DFT results

Mo$_6$SbS$_8$ (R$\bar{3}$, #148), point defect O$_{i}^{×}$, 30-atom cell; PBE; density of states within about 0.4 eV of the Fermi energy 0.338 states/eV per atom
SiSn (R3m), Sb substituting for Sn (next to 4 Sn), 1 in 16; PBEsol; density of states within about 0.4 eV of the Fermi energy 0.171 states/eV per atom
FePd (R-3m); PBE; density of states within about 0.4 eV of the Fermi energy 0.974 states/eV per atom; spin polarization ratio near the Fermi energy -65.07 %; largest local spin magnetic moment μ$_{spin}$ 2.911 Bohr magnetons; vs lab value: FePd (CuAu (L1_0) type, ordered, P4/mmm): ordered moment = 2.9 μB (for Fe, extrapolated to 0 K, neutron diffraction and magnetization)
AlCuLi$_6$ (P$\bar{6}$m2, #187), point defect Ag$_{Li}$ (site 1 of 2), 8.33% Ag; MS2; density of states within about 0.4 eV of the Fermi energy 0.355 states/eV per atom
ordered W$_{0.5}$Mo$_{0.5}$N (P3m1, #156), point defect Sb$_{Mo}$, 11.1% Sb; PBEsol; density of states within about 0.4 eV of the Fermi energy 0.564 states/eV per atom
β-AlCo, point defect Sn$_{Al}$, 1 in 16; PBEsol (remark: doubtful); density of states within about 0.4 eV of the Fermi energy 0.498 states/eV per atom
Cu$_3$InO$_2$ (R$\bar{3}$m, #166), point defect Hg$_{In}$, 1 in 4; PW91 (remark: doubtful); density of states within about 0.4 eV of the Fermi energy 0.154 states/eV per atom
Zn$_2$CaSb$_2$ (P$\bar{3}$m1, #164); PBE; density of states within about 0.4 eV of the Fermi energy 0.065 states/eV per atom
TaNb3N4 (P-6m2), neutral Ta-on-Nb antisite (site 2 of 2), 32-atom cell; PBE; density of states within about 0.4 eV of the Fermi energy 0.192 states/eV per atom
PtPdSi2 (P21/m); PBE; density of states within about 0.4 eV of the Fermi energy 0.260 states/eV per atom
In$_4$La$_3$I (I4/mcm, #140); WC; density of states within about 0.4 eV of the Fermi energy 0.503 states/eV per atom
ordered Zr$_{0.5}$Ti$_{0.5}$Si (Pmn2$_1$, #31), point defect Ga$_{Si}$ (next to 2 Si, 3 Ti and 4 Zr), 1 in 16; r2SCAN; density of states within about 0.4 eV of the Fermi energy 0.364 states/eV per atom
NbNiAl2 (I-4m2), Hg substituting for Al (site 1 of 2), 1 in 18; r2SCAN; density of states within about 0.4 eV of the Fermi energy 0.773 states/eV per atom
PdPTe (Cm, #8); LDA; density of states within about 0.4 eV of the Fermi energy 0.415 states/eV per atom
ordered W$_{0.5}$Mo$_{0.5}$Al$_5$ (P312, #149), point defect Va$_{Al}^{×}$ (site 2 of 5), 36-atom cell; PBEsol; density of states within about 0.4 eV of the Fermi energy 0.288 states/eV per atom
ordered W$_{0.8}$Mo$_{0.2}$C (Cm, #8), point defect Va$_{C}^{×}$ (site 5 of 5), 30-atom cell; r2SCAN; density of states within about 0.4 eV of the Fermi energy 0.229 states/eV per atom
MoGeSi (Cmcm, #63), point defect W$_{Mo}$, 25% W; PBE; density of states within about 0.4 eV of the Fermi energy 0.193 states/eV per atom
PtTe (R-3m), neutral Pt vacancy, under -1% of biaxial strain in the (0001) plane, 28-atom cell; PBE; density of states within about 0.4 eV of the Fermi energy 0.479 states/eV per atom
Mo$_3$VTe$_8$ (Pm, #6); r²SCAN+D3(BJ); density of states within about 0.4 eV of the Fermi energy 0.359 states/eV per atom
PbPd$_2$Y$_2$ (P4/mbm, #127), point defect Pd$_{i}^{×}$, 30-atom cell; PBEsol; density of states within about 0.4 eV of the Fermi energy 0.528 states/eV per atom
Pd$_2$SrGe$_2$ (I4/mmm, #139); LDA; density of states within about 0.4 eV of the Fermi energy 0.546 states/eV per atom
WGe$_2$ (I4/mmm, #139), point defect Nb$_{W}$, 1 in 9; PBEsol; density of states within about 0.4 eV of the Fermi energy 0.289 states/eV per atom
Ni$_2$BaP$_4$ (I4/mmm, #139), point defect La$_{Ba}$, 1 in 4; PBEsol; density of states within about 0.4 eV of the Fermi energy 0.347 states/eV per atom
HfTiNbN3 (I4mm); r²SCAN+rVV10; density of states within about 0.4 eV of the Fermi energy 0.331 states/eV per atom
AlZrHf$_2$ (Pmm2, #25), point defect Ti$_{Al}$, 25% Ti; WC; density of states within about 0.4 eV of the Fermi energy 0.968 states/eV per atom
H-phase Ti$_2$CS, point defect C$_{i}^{×}$, 32-atom cell; PBEsol; density of states within about 0.4 eV of the Fermi energy 0.325 states/eV per atom
TaTiSr$_2$O$_6$ (P4/mmm, #123), point defect Sn$_{Ti}$, 1 in 4; r2SCAN; density of states within about 0.4 eV of the Fermi energy 0.213 states/eV per atom
GaInLi$_3$ (R3m, #160), point defect Li$_{In}^{×}$, 35-atom cell; PBEsol; density of states within about 0.4 eV of the Fermi energy 0.221 states/eV per atom
Pd (Fm$\bar{3}$m, #225), point defect Va$_{Pd}^{×}$, 27-atom cell; PBEsol (remark: doubtful); density of states within about 0.4 eV of the Fermi energy 1.573 states/eV per atom
Cd$_2$Na$_5$As$_3$ (I4/mmm, #139); r2SCAN; density of states within about 0.4 eV of the Fermi energy 0.041 states/eV per atom
Cr$_3$MoO$_8$ (Pm, #6), point defect N$_{O}$ (site 1 of 8), 12.5% N; optB88-vdW; density of states within about 0.4 eV of the Fermi energy 0.337 states/eV per atom; spin polarization ratio near the Fermi energy 57.65 %; total spin magnetic moment of the cell 6.631 Bohr magnetons; largest local spin magnetic moment μ$_{spin}$ 2.396 Bohr magnetons
AuPt (P4/mmm, #123); PBE (remark: doubtful); density of states within about 0.4 eV of the Fermi energy 0.781 states/eV per atom